Simulation summary

With PBEsol, we obtain for BiAs (P63mc) a theoretical bandgap of 0.00 eV.
Calculations on La4CuAlO8 (C2/m) with PBEsol yield an average volume per atom of 13.4 Å3/atom.
Calculations on alpha-tungsten with revPBE yield an electronic DOS in a window of about ±0.2 eV centered on the Fermi energy of 0.456 states/eV per atom, a Fermi velocity averaged over the Fermi surface of 7.922 10⁵ m/s, a Hill-averaged shear modulus G_H of 146.3 GPa, a Hill-averaged Young's modulus of 377.2 GPa, an elastic stiffness coefficient c11 of 503.0 GPa and an elastic stiffness coefficient c12 of 194.8 GPa. As measured, W (Im-3m) has a shear modulus of 150 GPa, a Young's modulus of 400 GPa (wire), a C11 of 523 GPa (bcc, single crystal, 298 K) and a C12 of 198 GPa (cubic, single crystal, 293 K).
With RPBE, we obtain for AgYS2 (R-3m) (fixed KYS2 cell) a m_e* of 0.23 m0.
With LAK, we obtain for VWO5 (Pmn21) (+2.4% equibiaxial strain in (001), other strain components zero) a largest atomic spin magnetic moment of 0.983 μB.
With PET-OMat-S (machine-learned potential), we obtain for IrCo2Si6 (Immm) a lowest zone-centre optic mode frequency (negative when imaginary) of 109.2 cm^-1.
With PBE, we obtain for Mn2PAs (Pmc21) (+1.5% biaxial strain in the (001) plane) an electronic DOS in a window of about ±0.2 eV centered on the Fermi energy of 0.496 states/eV per atom, a spin polarization near the Fermi level of -51.50 %, a largest atomic spin magnetic moment of 1.758 μB, a strain energy per atom of 4.611 meV per atom and a mean in-plane stress (negative in compression) of 3.904 GPa.
Calculations on MnSe2O6 (P21/c) (uniaxial strain ∥ [001]: +3%, transverse dimensions constant) with PBEsol yield a m_e* of 1.67 m0.
Calculations on LaBiFe2O6 (R3) (spin polarization neglected) with revTPSS (remark: doubtful: it includes the strain energy of another functional's geometry) yield a relative energy vs. the run started from ferromagnetic order of 273.8 meV per Fe atom.
With PBE+D3(BJ), we obtain for Ga4Se3S (P3m1) (-2% equibiaxial strain in (0001)) an out-of-plane strain normal to (0001) of 1.242 %.
Calculations on SiO2 (Pccn) (+2% biaxial strain in the (100) plane) with LDA yield a theoretical bandgap of 5.38 eV. Measurements on unstrained SiO2 (α-quartz, P3121) find a band gap of 8.9 eV.
Calculations on TiTaVSi6 (P2) with MS2 (remark: doubtful: it includes the strain energy of another functional's geometry) yield a formation enthalpy of -0.37 eV per atom.